First-principles data

formula, symmetry, method, result
tetragonal Ta₂FePdSn₂, "I4̄2d, No. 122", r2SCAN, occupation n_5d per Ta atom 3.9; occupied Ta 5d band center relative to the valence band maximum -2.10 eV; occupation n_3d per Fe atom 7.0; occupied Fe 3d band center relative to the valence band maximum -1.40 eV; occupation n_4d per Pd atom 9.1; occupied Pd 4d band center relative to the valence band maximum -4.44 eV
hexagonal La₃FeGaS₇, "P6₃, No. 173", r2SCAN, occupation n_5d per La atom 1.7; occupation n_4f per La atom 0.2; occupied La 4f band center relative to the valence band maximum -2.32 eV; occupation n_3d per Fe atom 6.4; occupied Fe 3d band center relative to the valence band maximum -3.24 eV; occupation n_4s per Ga atom 0.9
hexagonal Cs₂S₂O₆, "P6₃mc, No. 186", r2SCAN, occupation n_5p per Cs atom 6.0; occupied Cs 5p band center relative to the valence band maximum -5.83 eV; occupation n_3p per S atom 1.8; occupied S 3p band center relative to the valence band maximum -6.28 eV; occupation n_2p per O atom 4.9; occupied O 2p band center relative to the valence band maximum -2.64 eV
rhombohedral BaPd₄In₂Sn, "R3̄m, No. 166", r2SCAN, occupation n_5p per In atom 2.1; mean energy of the filled indium 5p states measured from the Fermi level -2.80 eV; occupation n_5s per Sn atom 1.3; mean energy of the filled tin 5s states measured from the Fermi level -8.15 eV; occupation n_5p per Sn atom 2.5; mean energy of the filled tin 5p states measured from the Fermi level -4.22 eV
monoclinic C₁₄H₂₀O₅, "P2₁, No. 4", r2SCAN+rVV10, occupation n_2p per C atom 2.8; occupied C 2p band center relative to the valence band maximum -4.57 eV; occupation n_1s per H atom 0.7; occupied H 1s band center relative to the valence band maximum -5.14 eV; occupation n_2p per O atom 4.7; occupied O 2p band center relative to the valence band maximum -3.66 eV
Sc4HfZn5, P4/mmm, r2SCAN, occupation n_3d per Sc atom 2.1; mean energy of the filled scandium 3d states measured from the Fermi level -1.59 eV; occupation n_5d per Hf atom 3.6; mean energy of the filled hafnium 5d states measured from the Fermi level -1.90 eV; occupation n_3d per Zn atom 9.9; mean energy of the filled zinc 3d states measured from the Fermi level -7.26 eV
tetragonal GdZnSn₂, "P4/nmm, No. 129", r2SCAN, occupation n_5d per Gd atom 2.5; mean energy of the filled gadolinium 5d states measured from the Fermi level -2.33 eV; occupation n_4f per Gd atom 7.0; mean energy of the filled gadolinium 4f states measured from the Fermi level -5.45 eV; occupation n_3d per Zn atom 10; mean energy of the filled zinc 3d states measured from the Fermi level -7.72 eV
monoclinic YBi₄S₇, "Cm, No. 8", r2SCAN+rVV10, occupation n_4d per Y atom 1.7; occupation n_6s per Bi atom 2.0; mean energy of the filled bismuth 6s states measured from the Fermi level -11.60 eV; occupation n_6p per Bi atom 2.2; occupation n_3p per S atom 4.7; mean energy of the filled sulfur 3p states measured from the Fermi level -3.97 eV